DFT results

r2SCAN meta-GGA predicts that Au2CdSnSeTe3 (Cm) has a heat of formation of -0.21 eV per atom.

r2SCAN meta-GGA predicts that HfTi2AlC4 (Pmmm) has a heat of formation of -0.60 eV per atom.

r2SCAN meta-GGA predicts that YAuOS (Cmme) has a heat of formation of -2.17 eV per atom.

HSE06 hybrid DFT gives W3Rh (Pm-3n) a heat of formation of 0.11 eV per atom.

r2SCAN+rVV10 predicts that SbNbO4 (I41/a) has a heat of formation of -2.19 eV per atom.

r2SCAN+SOC gives Nb2WAl3 (R-3m) a heat of formation of -0.24 eV per atom.

rev-vdW-DF2 gives BaSe3 (C2/m) a heat of formation of -1.04 eV per atom.

SevenNet-l3i5 (machine-learned potential) gives RbHgScF6 (P312) a heat of formation of -2.92 eV per atom.

PET-OMat-S (machine-learned potential) gives TlHSe (Pm) (remark: doubtful: it includes the strain energy of another functional's geometry) a heat of formation of -0.19 eV per atom.

r2SCAN meta-GGA predicts that Cd4SbAsI2 (I-4) has a heat of formation of -0.42 eV per atom.

DFT (PBEsol) predicts that Nb4MoWC2N4 (Cm) has a heat of formation of -0.79 eV per atom.

vdW-DF2 predicts that Fe4Si3Ge (Im-3m) has a heat of formation of 0.05 eV per atom.

SevenNet-0 (machine-learned potential) gives K2PbF6 (P-3m1) a heat of formation of -2.39 eV per atom.

MACE-MPA-0 (machine-learned potential) gives MgCuO2 (P4/mmm) a heat of formation of -1.50 eV per atom.

DFT-LDA predicts that Sn5Si3 (Cm) has a heat of formation of 0.13 eV per atom.

r2SCAN meta-GGA gives LiRbTe (F-43m) a heat of formation of -0.96 eV per atom.